First-principles data

| Formula | Space group | Functional | Result |
|---|---|---|---|
| Pd₅Y₃ | P6̄2m | DFT-r2SCAN | states at the Fermi level per eV per atom of its element (Y 4d) 0.60; states at the Fermi level per eV per atom of its element (Pd 4d) 0.19 |
| La4SiAs2S | P2/m | r2SCAN+rVV10 | interband ε2 (3 eV) 7.4; interband ε2 (5 eV) 7.4 |
| uranium monoarsenide | Pm3̄m | DFT-r2SCAN | plasma frequency 1.41 eV; rms Fermi velocity 3.11 ×10⁵ m/s; resistivity times mean free path 84.4 ×10⁻¹⁶ Ω m²; spin polarisation of current 10 % |
| Ga₃GeRu₄ | Pmmm | DFT-r2SCAN | electrons per atom (filled shells, Ru 4d) 7.5; band centre from the Fermi level (filled shells, Ru 4d) -2.17 eV; electrons per atom (filled shells, Ga 4s) 0.9; band centre from the Fermi level (filled shells, Ga 4s) -7.53 eV; electrons per atom (filled shells, Ga 4p) 2.0; band centre from the Fermi level (filled shells, Ga 4p) -4.08 eV |